{"compound": "Mg_4 cluster on the bare TiN(111) surface with Ti as the outermost layer", "system": "most stable configuration found, no reaction with the surface", "method": "PBEsol", "remark": "the same calculation in r2SCAN+rVV10 missed its lab check; the slab's magnetism may be an artefact", "ΔE per atom relative to bulk metal [eV]": -0.49, "per-atom atomization energy of the supported cluster, to free atoms and the bare surface [eV]": 2.21, "energy to split into supported clusters of 2 and 2 atoms [eV]": 0.30}
{"compound": "a 6-atom Ti cluster on Si(111), with one CH3 on each top Si atom", "system": "lowest form found, unreacted with the surface", "method": "r²SCAN+rVV10", "remark": "this method missed its lab check; may include a change of the surface itself; rests on an intact structure that is metastable against reacting with the surface", "ΔE per atom relative to bulk metal [eV]": 2.41, "per-atom atomization energy of the supported cluster, to free atoms and the bare surface [eV]": 2.46, "energy to split into supported clusters of 4 and 2 atoms [eV]": 3.23, "energy to split into supported clusters of 3 and 3 atoms [eV]": 5.19}